First-principles data

non-crystalline HfO2 with 6.7 surface OH groups per square nanometer, (cyclopentadienyl)tris(dimethylamido)hafnium adsorbed on a full inhibitor layer of 1-octanethiol (bound by OctSH + OH* → C8H17S* + H2O; 4.2 per nm²), less one molecule per cell,, 1.19 nm² cell; transition-state theory on ωB97M-V//r2SCAN+rVV10 (remark: not checked against measurements; one patch of a glass that a learned potential made; with estimated vibrations); Arrhenius activation energy of molecular desorption (250 °C): 0.98 eV; log10 of the rate constant of molecular desorption in s⁻¹ (150 °C): 7.4; log10 of the rate constant of molecular desorption in s⁻¹ (250 °C): 9.7; log10 of the rate constant of molecular desorption in s⁻¹ (350 °C): 11.2
clean (111) surface of platinum, reaction MoO2(acac)2 → MoO2(acac)* + acac* (MoO2(acac)2 = bis(acetylacetonato)dioxomolybdenum), 1.67 nm² cell; RPBE//r2SCAN+rVV10 (remark: r2SCAN+rVV10 missed its lab check on barriers; a lower path may exist; a structure isn't fully relaxed; its electronic state is in doubt; the saddle covers only part of the step); transition-state energy (relative to the separated reactants): 2.63 eV